Simulation summary

HSE06 gives the O_i–Hf_Si center in α-quartz SiO2 in P3_221 (lowest-energy configuration for each charge state) (remark: depends on the cell's size; not checked against measurements) a min eig(Pij), elastic dipole tensor, q = -2, EF − E_VBM = 0 (positive for expansion) of -0.4 eV, an elastic dipole P_mid (intermediate eigenvalue, positive for outward expansion of the crystal), charge -2, EF = VBM of 12.7 eV and a P1 in the -2 charge state for EF = Ev (elastic dipole principal values ordered P1 ≥ P2 ≥ P3, positive for dilatation of the crystal) of 14.4 eV.

DD-r2SCAN predicts that the Si_C–B_C center in 4H-SiC (lowest-energy configuration for each charge state) (remark: not checked against measurements) has a min eig(Pij), elastic dipole tensor, q = -1, EF − E_VBM = 0 (positive for expansion) of 28.1 eV, an elastic dipole P_mid (intermediate eigenvalue, positive for outward expansion of the crystal), charge -1, EF = VBM of 29.5 eV and a P1 in the -1 charge state for EF = Ev (elastic dipole principal values ordered P1 ≥ P2 ≥ P3, positive for dilatation of the crystal) of 34.1 eV.

HSEsol predicts that the Y_Hf–Sn_Hf center in monoclinic HfO2 (lowest-energy configuration for each charge state) (remark: not checked against measurements) has a min eig(Pij), elastic dipole tensor, q = -1, EF − E_VBM = 0 (positive for expansion) of 5.7 eV, an elastic dipole P_mid (intermediate eigenvalue, positive for outward expansion of the crystal), charge -1, EF = VBM of 9.1 eV and a P1 in the -1 charge state for EF = Ev (elastic dipole principal values ordered P1 ≥ P2 ≥ P3, positive for dilatation of the crystal) of 16.7 eV.

DD-r2SCAN gives Au on Si's site next to Se on Si's site in diamond cubic Si in Fd-3m (in its lowest form at each charge) (remark: the spin is unsure) a min eig(Pij), elastic dipole tensor, q = +1, EF − E_VBM = 0 (positive for expansion) of 3.0 eV, an elastic dipole P_mid (intermediate eigenvalue, positive for outward expansion of the crystal), charge +1, EF = VBM of 3.0 eV and a P1 in the +1 charge state for EF = Ev (elastic dipole principal values ordered P1 ≥ P2 ≥ P3, positive for dilatation of the crystal) of 10.5 eV.

r²SCAN gives Hf_Ga in GaP (lowest-energy configuration for each charge state) (remark: not checked against measurements) a minimum principal component of the elastic dipole tensor for q = 0 (positive = expansive) of 4.1 eV, a P2 (q = 0), elastic dipole tensor eigenvalue with P1 ≤ P2 ≤ P3 (positive for expansion) of 7.4 eV and a largest eigenvalue of the defect force-dipole tensor at charge 0 (positive when the defect expands the lattice) of 7.4 eV.

DD-r2SCAN gives the Ta_Zr–Cl_O center in m-ZrO2 (lowest-energy configuration for each charge state) (remark: the supercell may bias an open shell's anisotropy; not checked against measurements) a min eig(Pij), elastic dipole tensor, q = +1, EF − E_VBM = 0 (positive for expansion) of -5.7 eV, an elastic dipole P_mid (intermediate eigenvalue, positive for outward expansion of the crystal), charge +1, EF = VBM of 0.3 eV and a P1 in the +1 charge state for EF = Ev (elastic dipole principal values ordered P1 ≥ P2 ≥ P3, positive for dilatation of the crystal) of 17.1 eV.

DD-r2SCAN gives C on O's site next to interstitial Cu in alpha-Al2O3 in R-3c (in its lowest form at each charge) (remark: not checked against measurements) a min eig(Pij), elastic dipole tensor, q = -1, EF − E_VBM = 0 (positive for expansion) of 28.7 eV, an elastic dipole P_mid (intermediate eigenvalue, positive for outward expansion of the crystal), charge -1, EF = VBM of 29.9 eV and a P1 in the -1 charge state for EF = Ev (elastic dipole principal values ordered P1 ≥ P2 ≥ P3, positive for dilatation of the crystal) of 33.4 eV.

r²SCAN predicts that the Y_Al–Ti_Al center in AlN (lowest-energy configuration for each charge state) (remark: not checked against measurements) has a min eig(Pij), elastic dipole tensor, q = +1, EF − E_VBM = 0 (positive for expansion) of 19.5 eV, an elastic dipole P_mid (intermediate eigenvalue, positive for outward expansion of the crystal), charge +1, EF = VBM of 19.7 eV and a P1 in the +1 charge state for EF = Ev (elastic dipole principal values ordered P1 ≥ P2 ≥ P3, positive for dilatation of the crystal) of 21.1 eV.